First-principles data

Formula, Space group, System, Functional, Remark, Result, lab value
tetragonal SrHI, P4/nmm, -, r²SCAN+rVV10, -, magnetic moment 0.00 μB/atom, -
trigonal Li2HfN2, P-3m1, "temperature: 300, carriers: holes, doping: 19", r²SCAN's bands with HSE06's correction to the gap (with spin-orbit coupling), -, calculated band gap with spin-orbit coupling 2.92 eV, -
rhombohedral LiNb(BO3)2, R-3, -, r2SCAN, -, formation energy -2.64 eV/atom, -
tetragonal ZrSiTe, P4/nmm, -, r2SCAN, -, width of the hyperbolic range of photon energy 0.43 eV; chroma C* 4; lightness L* 68; redness a* -2; yellowness b* -4; least plasma energy over polarisations 1.12 eV, -
HBO2, Cc, gap: G0W0, the Bethe-Salpeter equation (on r²SCAN's bands), -, binding energy of the lowest singlet exciton by the Bethe-Salpeter equation 0.991 eV; height of the first bright exciton above the lowest singlet 0.000 meV; separation of the lowest singlet from the first that isn't dark 0.000 meV; total oscillator strength of the first bright exciton 1.68 per nm³; best-polarised oscillator strength of the first bright exciton 5.0 per nm³; height of the lowest singlet exciton above the lowest triplet 188.7 meV, -
trigonal CuSi2I3, P-3m1, -, HSE06+D3, -, calculated least direct gap 1.36 eV; density 4.89 g/cm³; energy above competing phases 83 meV/atom, -
YF3, P-3m1, -, r2SCAN, -, density 4.15 g/cm³; energy above competing phases 67 meV/atom; cohesive energy 6.11 eV/atom, "YF3 (Pnma): density 5.07 g/cm³, cohesive energy 6.14 eV per atom (heats of formation)"
hexagonal PbNbSe2, P63/mmc, -, PBEsol, -, phonon-limited resistivity at 300 K along the best direction 28.54 μΩ cm; ratio of the highest to the lowest resistivity by direction 3.22; phonon-limited resistivity at 77 K by Ziman's formula 7.29 μΩ cm; rise of the phonon-limited resistivity with temperature at 300 K 0.35 % per K; Drude lifetime of the electrons at 300 K 7.7 fs; plasma energy in PBEsol 4.15 eV, -
cubic K4NbSe4F, P-43m, -, "r²SCAN with independent particles and HSE06's gap, where absorption reaches 1 per μm", "by direct transitions alone, 0.13 eV above the indirect gap", photon energy at which absorption reaches 1 per μm 3.17 eV, -
SrB4O7, Pmn21, -, r2SCAN, -, electron effective mass 1.48 m_e, -
orthorhombic Mg3AuAl2, Pmma, "wavelength: 250, thickness: 10", PBEsol, -, yellowness b* 1; chroma C* 1; share of sunlight that a flat surface absorbs 16 %; transmittance of daylight through a film 10 nm thick 18 %; width of the hyperbolic range of photon energy 0.00 eV; contrast of the reflectance between polarisations at 250 nm 3 points, -
orthorhombic BiRhS, Pca21, -, r²SCAN+D4, -, hole mass in the heaviest direction 0.76 mₑ; holes' distance to the next band at their edge 0.55 eV; complexity factor of the holes 4.5, -